Computed values

amorphous In-Ga oxide (In:Ga = 1:5), Ga atom (bonded to 5 O; 3.11 Å from the defect) at interstitial H (charge -1; as H on metal; nearest metals Ga at 1.5 Å, In at 2.2 Å, Ga at 2.7 Å, Ga at 3.1 Å and Ga at 3.2 Å) by DFT-r2SCAN (remark: not checked against measurements; a learned potential made the glass; usually not the lowest form at this charge; without the cell's charged background, about 0.2 eV higher per unit of positive charge; with the core hole its sign may differ) -> initial-state Ga 1s binding-energy shift (relative to its element's mean in the defect-free film) 0.11 eV, initial-state Ga 1s binding-energy shift (relative to the same atom without the defect) 0.00 eV
Ni(CH2CHCH) on Ni-terminated δ-Ni2Si(100) (b < a < c setting) with 8.6 SiCl nm⁻² preadsorbed, 1.05 nm² cell by r²SCAN+rVV10//rev-vdW-DF2 (remark: the same calculation in rev-vdW-DF2 missed its lab check on clean surfaces; the layer rearranges into a higher form than its reference, and a lower one may exist; the layer has a lower arrangement that the search missed) -> formation energy (against Ni(s), CH4(g) and H2(g)) 4.81 eV, change in adsorption energy from the clean surface (positive if weaker) 1.80 eV
wurtzite-type ZnS with cadmium substituted on 16.7% of the cation sites, stress-free, one quasi-random Zn40Cd8S48 cell by DFT (LDA) (remark: the same calculation in HSE06 missed its lab check) -> calculated band gap (counting any defect levels) 1.90 eV
SiO2/Si(001) (model 3), O atom (bonded to 2 Si at 1.62 to 1.64 Å with an angle of 146°; 4.3 Å from the defect's centre; 0.5 Å into the amorphous SiO2 from the interface) at a Si vacancy with added 2 H (charge -1; spin moment 1 μB; 3.4 Å into the Si from the interface) in a stack by PBEsol ΔSCF on HSE06 geometries (remark: atoms' shifts narrowly missed their lab check; one small model of the interface; the mean of any spin-split line) -> core-level O 1s binding-energy shift (relative to the mean line inside the amorphous SiO2 without the defect) -1.13 eV
β-Si3N4(0001) with OH and NH coverages of 6.0 and 6.0 nm⁻², etch step (*N)SiF3 + HF(g) + HF(g) → *NH + HF(g) + SiF4(g) (HF breaking the last Si-N back bond, with a second HF as the proton's relay; once the site has reacted with 2 HF), 1.50 nm² cell by r²SCAN+rVV10 (remark: not checked against measurements; the adsorbed state has already changed a bond; the surface is metastable, as it has a lower form) -> co-adsorption energy of both molecules before reaction (negative if bound) -1.23 eV
a single Pt adatom on monolayer MoSe2, unreacted with the surface by rev-vdW-DF2 (remark: the same calculation in r2SCAN+rVV10 missed its lab check; the program warned about an electronic state) -> binding energy against the free atom (positive if bound) 2.94 eV
the reaction W(CH3)(CH)* → W(CH)* + CH3* on W(110) by RPBE//rev-vdW-DF2 (remark: this method puts whole depositions too far uphill) -> reaction energy (each species adsorbed separately) 0.23 eV
the reaction Ti(CH3)2Cp2(g) + SiH3CH3(g) → TiSi(s) + 16/7 CpH(g) + H2(g) + 11/7 CH4(g) by ωB97M-V with measured sublimation enthalpies and rev-vdW-DF2's formation energy of the solid (remark: this method missed its lab check) -> reaction enthalpy at 298 K -0.19 eV
wurtzite GaN (P63mc), Pd on Ga's site, charge -1, spin 1, about Cs symmetry, nucleus: N with 3 Ga at 1.91 Å and 1 Pd at 2.14 Å, 2.14 Å from the atom with the most spin by r²SCAN on HSE06 geometries -> quadrupole coupling eQVzz/h of ¹⁴N 0.32 MHz, net spin on the atom (in its Voronoi cell) 0.220 electrons
4H-SiC(000-1):H (1 ML H on the top C layer) after substitution of 12.2 H nm⁻² by Cl, reaction H(surface) + HCl(g) → Cl(surface) + H2(g), 0.98 nm² cell by rev-vdW-DF2//r²SCAN+rVV10 (remark: r2SCAN+rVV10 missed its lab check on metals; a rebuilt layer, which a real surface needn't reach; on the hexagonally stacked one of this polytype's two terraces) -> mean reaction energy (from zero up to this coverage) 0.62 eV, mean reaction energy (from 9.2 per nm² up to this coverage) 0.10 eV
amorphous In-Ga-Zn oxide (In:Ga:Zn = 5:1:6), In atom (neighbours O at 2.11, 2.11, 2.12, 2.18 and 2.18 Å; nearest metal Zn at 3.02 Å; 2.19 Å from the defect) at an O vacancy (charge +2; the missing O was bonded to 2 In and 2 Zn; nearest metals Zn at 2.1 Å, In at 2.2 Å, In at 2.3 Å, Zn at 2.4 Å and Zn at 3.2 Å) by LAK on r²SCAN geometries (remark: such values missed their lab check, which had only other elements; a learned potential made the glass) -> quadrupole coupling C_Q of ¹¹⁵In 239 MHz, field-gradient asymmetry η 0.67
rutile GeO2 (P42/mnm) with Ta/(Ta+Ge) = 2.08% (7.5×10²⁰ cm⁻³), periodic array of neutral dopants, at the undoped r2SCAN lattice, no spin-orbit coupling by LAK on r²SCAN geometries (remark: not checked against measurements; dopant states pin the Fermi level, so the carrier count is an estimate) -> mean energy of the lowest majority-spin Ta d level in the conduction band (above the valence band edge) 3.06 eV, bottom of the lowest majority-spin Ta d level in the conduction band (above the valence band edge) 3.06 eV, top of the lowest majority-spin Ta d level in the conduction band (above the valence band edge) 3.07 eV, filling of the lowest majority-spin Ta d level in the conduction band 93 %, share on Ta of the lowest majority-spin Ta d level in the conduction band 77 %
reactant complex of the gas-phase reaction MoH2Cp2 + Si(OOH)(OSiH3)3 → MoH(OOSi(OSiH3)3)Cp2 + H2, singlet; second reactant: a molecular model of a hydroperoxide; surface modeled: silica by ωB97X-D3(BJ) -> Mo-H distance (bond that the reaction breaks) 1.67 Å, Mo-H Mayer bond order (bond that the reaction breaks) 0.80, H-O distance (bond that the reaction breaks) 0.99 Å, H-O Mayer bond order (bond that the reaction breaks) 0.86, Mo-O distance (bond that the reaction forms) 3.54 Å, Mo-O Mayer bond order (bond that the reaction forms) 0.00
bare (0001)-oriented Ru, band of the symmetric Ru-N stretch of NH2 bonded to two Ru (2 modes per cell) at the reacting site after the step N2H4 → NH2* + NH2* (N2H4 dissociates at its N-N bond), 1.0 nm² cell by DFT-PBEsol (remark: such values missed their lab check in r2SCAN+rVV10; the product may have lower forms) -> harmonic wavenumber (intensity-weighted mean) 519 cm-1
gaseous PMe2(SiMe3), name: dimethyl(trimethylsilyl)phosphine by binary-encounter-Bethe (BEB) theory on G0W0 levels//ωB97X-D3(BJ) (remark: this method missed its lab check) -> peak total electron-impact ionization cross section 24.1 Å²
N vacancy near the SiO2/GaN interface, polar faces of GaN, 5.9 Å into the GaN from interface 2, the N face, (000-1), of GaN against SiO2, at a site bonded to 4 Ga, Fermi level at the VBM of GaN, against N2 molecules by DFT-HSE06 (remark: one site in one model; not converged with the cell's size; not checked against measurements) -> formation energy (charge +3) 0.11 eV